First-principles data

compound; system; theory; remark; result
diamond cubic Si; Au–H complex (Au_Si–Hᵢ), charge +1, spin 1/2, about C1 symmetry, nucleus: Si with 4 Si at 2.35 to 2.36 Å, 3.8 Å from the atom with the most spin; HSE06; -; "net spin on the atom (in its Voronoi cell) 0.033 electrons; net s spin on the atom (in its PAW sphere) 0.002 electrons; net p spin on the atom (in its PAW sphere) 0.014 electrons; net d spin on the atom (in its PAW sphere) 0.001 electrons"
beta-Si₃N₄; C–vacancy complex (C_Si–V_N), charge -2, spin 1/2, on the N site with 3 Si at a mean 1.74 Å, about C1 symmetry, nucleus: Si with 4 N at 1.73 to 1.76 Å, 2.9 Å from the atom with the most spin; PBEsol on HSE06 geometries; -; net spin on the atom (in its Voronoi cell) 0.019 electrons
low quartz (SiO₂); Cu at the Si position, charge +1, spin 2, about C2 symmetry, nucleus: Si with 4 O at 1.60 to 1.65 Å, 3.08 Å from the atom with the most spin, mean of 2 alike; HSE06; a lower, rearranged state exists; "net spin on the atom (in its Voronoi cell) 0.001 electrons; net s spin on the atom (in its PAW sphere) -0.002 electrons; net p spin on the atom (in its PAW sphere) -0.003 electrons; net d spin on the atom (in its PAW sphere) 0.003 electrons"
m-HfO₂; missing O atom, charge -2, spin 1, on the O site with 4 Hf at a mean 2.20 Å, about C1 symmetry, nucleus: Hf with 6 O at 2.10 to 2.26 Å, with the most spin; DD-PBE0 on HSE06 geometries; the ground state is unsure; net spin on the atom (in its Voronoi cell) 0.364 electrons
4H-SiC; Mg at the Si position, 4H polytype, charge -1, spin 1/2, on the quasi-cubic site of Si, about Cs symmetry, nucleus: Si with 4 C at 1.85 to 1.89 Å, 1.85 Å from the atom with the most spin, mean of 2 alike; DD-PBE0 on HSE06 geometries; -; net spin on the atom (in its Voronoi cell) 0.004 electrons